Computed values

TiGa (space group P-1), neutral gallium self-interstitial, 32-atom supercell, Ti-rich conditions; PBEsol (remark: doubtful: it relaxed to a cell whose proportions differ from the given one's by over 8%); E$_{f}$: 2.40 eV
ScTiN (space group Pnma), neutral vacancy on the titanium sublattice, 24-atom supercell, referenced to the pure elements; PBEsol; E$_{f}$: 3.09 eV